Task: estimate the r²SCAN result for SrIr$_2$Al$_9$ in I4$_1$/amd, #141.
Answer: formation energy from the elements -0.57 eV per atom

Task: estimate the r²SCAN result for Rb$_2$PbW$_3$O$_{12}$ in R-3m, #166.
Answer: average electron effective mass 2.40 m0

Task: estimate the r²SCAN result for Li2Cu2US4 in C2/m.
Answer: formation energy from the elements -1.19 eV per atom

Q: What does r²SCAN give for Ti$_3$Nb$_3$B$_4$ in Amm2, #38?
A: The free-carrier plasma frequency is 3.69 eV, the Fermi velocity v$_F$ (rms) is 2.88 ×10⁵ m/s, the interconnect figure of merit ρλ is 11.4 ×10⁻¹⁶ Ω m², the lowest free-carrier plasma energy is 3.41 eV, the maximum plasma frequency is 4.06 eV and the ρ$_{0λ}$ along the best axis is 9.38 ×10⁻¹⁶ Ω m².

Q: What does r²SCAN give for Ta$_4$AlGe in P4/mcc, #124?
A: The DOS at E$_F$ with SOC is 0.57 per eV per atom.

Task: estimate the r²SCAN result for Zr$_2$TiRu$_5$B$_2$ in P4/mbm, #127.
Answer: volume per atom 13.5 Å³/atom

Task: estimate the r²SCAN+rVV10 result for C9H9NO3 in P-1.
Answer: average electron effective mass 3.70 m0

Task: estimate the r²SCAN+rVV10 result for Ag$_2$TaSe$_4$ in P-42m, #111.
Answer: free-carrier plasma frequency 2.06 eV, Fermi velocity v$_F$ (rms) 2.41 ×10⁵ m/s, interconnect figure of merit ρλ 29.9 ×10⁻¹⁶ Ω m², lowest free-carrier plasma energy 2.05 eV, maximum plasma frequency 2.07 eV and ρ$_{0λ}$ along the best axis 27.0 ×10⁻¹⁶ Ω m²